[r2SCAN] LaThAl2 (space group Amm2): volume = 28.3 Å³/atom
[r2SCAN] CuMn(OH)2F2 (space group Cc): density = 4.23 g/cm³, energy above competing phases = 28 meV/atom, cohesive energy = 4.05 eV/atom
[r²SCAN+U] O3-type sodium cobalt oxide: density = 5.09 g/cm³, energy above competing phases = -78 meV/atom
[r2SCAN] Cs2LiVO4 (space group I-4): net moment = 0.00 μB/atom